Simulation summary

We ran DFT-PBEsol on neutral Nb_Sr (site 1 of 2) in TiNb2Sr3O9 (No. 164) (30-atom cell) and found that its mean radial displacement of the defect's first coordination shell (positive outward) is 0.013 Å and its maximum host-atom displacement Δr_max is 0.111 Å.